ABC-type thermal ALD process (A = Ti(CH3CH(CH3)O)4, B = Al(CH3)2Cl, C = H2) for TiAl on Al-terminated γ-TiAl(110), doses: 10 Pa for 2 s then 100 Pa for 10 s then 100 Pa for 10 s, with 5 s purges
functional: a mean-field microkinetic model on rev-vdW-DF2 (worse than guessing on published processes)
remark: this model missed its lab check; the model has no sink for the precursor's carbon, so any that stays limits growth; some by-products' volatility is assumed; saturation is unsure, as dense layers rebuild the surface; the cycles deposit an excess of the co-reactant's metal, with solid C favoured; the co-reactant alone keeps depositing its own metal
net Al GPC at 400 °C: 21 atoms/nm²
net Ti GPC at 400 °C: 0.00 atoms/nm²

thermal ALD of CoAl on Al/Co-terminated CoAl(110) from Co(CO)3(NO), then Al(CH3CH(CH2)CH3)3, doses: 10 Pa for 2 s then 100 Pa for 10 s, with 5 s purges
functional: a mean-field microkinetic model on rev-vdW-DF2 (worse than guessing on published processes)
remark: this model missed its lab check; growth from the precursor alone may be false; the model has no sink for the precursor's carbon, so any that stays limits growth; saturation is unsure, as dense layers rebuild the surface; no growth of CoAl, with solid C favoured; that may be false, as this functional puts deposition too far uphill
net Al GPC at 100 °C: 0.00 atoms/nm²
net Co GPC at 100 °C: 0.00 atoms/nm²
net Al GPC at 200 °C: 0.00 atoms/nm²
net Co GPC at 200 °C: 0.00 atoms/nm²

RuAl thermal ALD recipe (dose 1: RuH2(PF3)4, dose 2: Al(CH3CH(CH2)CH3)3, starting surface: Al-terminated RuAl(100)), doses: 10 Pa for 2 s then 100 Pa for 10 s, with 5 s purges
functional: a mean-field microkinetic model on r2SCAN+rVV10//rev-vdW-DF2 (worse than guessing on published processes)
remark: this model missed its lab check; growth from the precursor alone may be false; no growth of RuAl, with solid AlP favoured; that may be false, as this functional puts deposition too far uphill; the co-reactant alone keeps depositing its own metal; not yet steady
net Al GPC at 100 °C: 0.035 atoms/nm²
net Ru GPC at 100 °C: 0.00 atoms/nm²

RhAl film growth on RhAl(110) (Al/Rh termination) from RhF6–Al(N(CH3)2)3–H2 thermal ALD cycles, doses: 10 Pa for 2 s then 100 Pa for 10 s then 100 Pa for 10 s, with 5 s purges
functional: a mean-field microkinetic model on rev-vdW-DF2 (worse than guessing on published processes)
remark: this model missed its lab check; saturation is unsure, as dense layers rebuild the surface; by-products leave only because the model's crowding weakens their binding; growth, off the film's composition; the amount may depend on the film's assumed reach; the co-reactant alone keeps depositing its own metal; the outcome rests on a by-product's vapour pressure, which is very unsure
net Al GPC at 400 °C: 15 atoms/nm²
net Rh GPC at 400 °C: 4.5 atoms/nm²

thermally activated (plasma-free) ALD of IrAl on IrAl(110) exposing both Al and Ir, half-cycles in the order IrH(PF3)4, Al(CH3)3, doses: 10 Pa for 2 s then 100 Pa for 10 s, with 5 s purges
functional: a mean-field microkinetic model on RPBE//rev-vdW-DF2 (worse than guessing on published processes)
remark: this model missed its lab check; growth from the precursor alone may be false; saturation is unsure, as dense layers rebuild the surface; no growth of IrAl, with solid C favoured; that may be false, as this functional puts deposition too far uphill
net Al GPC at 100 °C: 0.00 atoms/nm²
net Ir GPC at 100 °C: 0.00 atoms/nm²
net Al GPC at 200 °C: 0.00 atoms/nm²
net Ir GPC at 200 °C: 0.00 atoms/nm²
net Al GPC at 300 °C: 0.00 atoms/nm²
net Ir GPC at 300 °C: 0.00 atoms/nm²

thermal ALD of Al3Ta on Al-terminated Al3Ta(110) from Ta((CH3)3CN)(N(CH3)2)3, then AlH3(N(CH3)3), doses: 10 Pa for 2 s then 100 Pa for 10 s, with 5 s purges
functional: a mean-field microkinetic model on optB88-vdW//rev-vdW-DF2 (worse than guessing on published processes)
remark: this model missed its lab check; growth from the precursor alone may be false; the model has no sink for the precursor's carbon, so any that stays limits growth; some by-products' volatility is assumed; saturation is unsure, as dense layers rebuild the surface; the cycles deposit an excess of the co-reactant's metal, off the film's composition, with solid AlN favoured; the co-reactant alone keeps depositing its own metal
net Al GPC at 300 °C: 21000 atoms/nm²
net Ta GPC at 300 °C: 0.52 atoms/nm²

thermal ALD of Al3Sc on Al/Sc-terminated Al3Sc(111) from ScCp3, then Al(CH3CH(CH2)CH3)3, doses: 10 Pa for 2 s then 100 Pa for 10 s, with 5 s purges
functional: a mean-field microkinetic model on r2SCAN+rVV10//rev-vdW-DF2 (worse than guessing on published processes)
remark: this model missed its lab check; the precursor already loosens a ligand as it lands; the model has no sink for the precursor's carbon, so any that stays limits growth; no growth of Al3Sc; that may be false, as this functional puts deposition too far uphill
net Al GPC at 100 °C: 0.00 atoms/nm²
net Sc GPC at 100 °C: 0.00 atoms/nm²

thermal ALD of CuAl2 on Al-terminated θ-CuAl2(001) from Cu(P(CH3)3)(acac), then Al(CH3)2Cl, then H2, doses: 10 Pa for 2 s then 100 Pa for 10 s then 100 Pa for 10 s, with 5 s purges, acac: acetylacetonate
functional: a mean-field microkinetic model on optB88-vdW//rev-vdW-DF2 (worse than guessing on published processes)
remark: this model missed its lab check; the precursor already loosens a ligand as it lands; the model has no sink for the precursor's carbon, so any that stays limits growth; saturation is unsure, as dense layers rebuild the surface; no growth of CuAl2, with solid Al2O3 favoured; that may be false, as this functional puts deposition too far uphill; not yet steady
net Al GPC at 100 °C: -0.012 atoms/nm²
net Cu GPC at 100 °C: 0.00 atoms/nm²
net Al GPC at 200 °C: -0.11 atoms/nm²
net Cu GPC at 200 °C: -0.034 atoms/nm²

thermal ALD of NiAl on Al/Ni-terminated NiAl(110) from Ni(EtCp)2, then Al(CH3)3, then H2, doses: 10 Pa for 2 s then 100 Pa for 10 s then 100 Pa for 10 s, with 5 s purges
functional: a mean-field microkinetic model on optB88-vdW//rev-vdW-DF2 (worse than guessing on published processes)
remark: this model missed its lab check; growth from the precursor alone may be false; the model has no sink for the precursor's carbon, so any that stays limits growth; unlimited, CVD-like growth from an endless supply of gas, off the film's composition, with solid C favoured
net Al GPC at 300 °C: 0.76 atoms/nm²
net Ni GPC at 300 °C: 0.48 atoms/nm²

thermally activated (plasma-free) ALD of Al3Ti on Al3Ti(110) with Al termination, half-cycles in the order Ti(C6H6)2, Al(C2H5)3, doses: 10 Pa for 2 s then 100 Pa for 10 s, with 5 s purges
functional: a mean-field microkinetic model on r2SCAN+rVV10//rev-vdW-DF2 (worse than guessing on published processes)
remark: this model missed its lab check; the model has no sink for the precursor's carbon, so any that stays limits growth; saturation is unsure, as dense layers rebuild the surface; no growth of Al3Ti, with solid TiC favoured; that may be false, as this functional puts deposition too far uphill; the lack of growth may be false, as a ligand can't leave in the model
net Al GPC at 100 °C: 0.00 atoms/nm²
net Ti GPC at 100 °C: 0.00 atoms/nm²
net Al GPC at 200 °C: 0.00 atoms/nm²
net Ti GPC at 200 °C: 0.00 atoms/nm²